Simulation summary

We ran r²SCAN+rVV10 on CaAg2SiTe4 (I-42m) and found that its mean Bader charge (Ag) is 0.12 e, its mean Bader charge (Ca) is 1.51 e, its mean Bader charge (Si) is 0.98 e and its mean Bader charge (Te) is -0.68 e.
We ran r²SCAN on BaCu2(TeO3)2Cl2 (P21) and found that its elastic constant (C46) is -0.3 GPa.
We ran r²SCAN on Na2PbPuS4 (P2/m) and found that its mean Bader basin volume (Na) is 9.8 Å³, its mean Bader basin volume (Pb) is 24.0 Å³, its mean Bader basin volume (Pu) is 19.2 Å³ and its mean Bader basin volume (S) is 32.7 Å³.
When CaHfF6 (Cmme, No. 67) is calculated with r²SCAN, the mean Bader basin volume (Ca) is 12.0 Å³, the mean Bader basin volume (Hf) is 9.1 Å³ and the mean Bader basin volume (F) is 13.4 Å³.
When Hf2NiSb (P21/m, No. 11) is calculated with r²SCAN, the elastic constant (C46) is 19.1 GPa.
When AuRhS2 (R-3m, No. 166) is calculated with r²SCAN, the volume is 19.0 Å³/atom.
We ran r²SCAN on Ba3Tm2OsO9 (P-3m1) (remark: 4f levels left out) and found that its states at Fermi level with spin-orbit coupling is 0.19 per eV per atom.
We ran r²SCAN+U on CaMg6NiO8 (P4/mmm, No. 123) and found that its elastic constant (C11) is 298 GPa, its elastic constant (C12) is 84.7 GPa, its elastic constant (C13) is 91.0 GPa, its elastic constant (C33) is 312 GPa, its elastic constant (C44) is 127 GPa and its elastic constant (C66) is 125 GPa.